Simulation summary

With HSE06 ΔSCF on r2SCAN geometries, we obtain for a Zn atom (neighbours O at 1.88, 1.97, 1.98 and 1.99 Å; nearest metal Zn at 3.03 Å) in amorphous multicomponent oxide with In, Ga and Zn cations in a mole ratio of 5:1:3 (melt-quench model no. 5, without defects) (remark: not checked against measurements; a learned potential made the glass) a Zn 2p core-level binding energy shift relative to the Zn average in the defect-free film of -0.13 eV.
With hybrid DFT (HSE06), we obtain for the Pt-C pair ($\mathrm{Pt_{Si}}$–$\mathrm{C_{i}}$) in diamond cubic silicon (global-minimum configuration found for each charge state) a ΔV$_{rel}$ (q = -1, E$_F$ = E$_V$) of 0.4 Å^3, a relaxation volume at charge -1, Fermi level at the bottom of the conduction band of 3.2 Å^3, a minimum dE_f/dε over defect orientations for biaxial tensile strain in the (001) plane, q = -1, E$_F$ at the VBM of -141 meV/%, a biaxial strain coefficient of the defect formation energy ((001) plane, tensile positive), highest value over all orientations, charge state -1, Fermi energy at the valence-band edge of 272 meV/%, a lowest slope of formation energy vs. tensile strain among defect orientations, uniaxial stress along [110], charge -1, Fermi level at the valence band maximum of -108 meV/% and a maximum strain derivative of the defect formation energy over orientations, uniaxial tension along [110], charge state -1, Fermi level at the VBM of 139 meV/%.